[r2SCAN] Sr3Zr2PbO9 (P-3m1): atomic volume = 15 Å3/atom
[SevenNet-l3i5 (machine-learned potential)] Zn₄SeS₂Te (I4̄): atomic volume = 23 Å3/atom
[PBEsol] Zr3Se4 (P-1): atomic volume = 22 Å3/atom
[EAM (force field)] Ni₃PdPt₂ (P3m1): atomic volume = 13 Å3/atom
[r2SCAN+D3(BJ)] H4NI (P4/nmm): atomic volume = 13 Å3/atom
[r2SCAN] NbMo (P4/nmm): atomic volume = 17 Å3/atom
[MACE-MPA-0 (machine-learned potential)] Pb4SnSe2Te3 (I4mm): atomic volume = 33 Å3/atom
[MACE-MPA-0 (machine-learned potential)] Al₄N₂PAs (Cm): atomic volume = 16 Å3/atom
[MACE-MPA-0 (machine-learned potential)] ordered Ba₀.₂Sr₀.₈O (C2/m): atomic volume = 18 Å3/atom
[PBEsol] MnTl₂Br₄Cl₂ (I4/mmm): atomic volume = 27 Å3/atom
[r2SCAN+D3(BJ)] LiCdI3 (C2/m): atomic volume = 37 Å3/atom
[EAM (force field)] Al₅CuAg₂ (Cmmm): atomic volume = 16 Å3/atom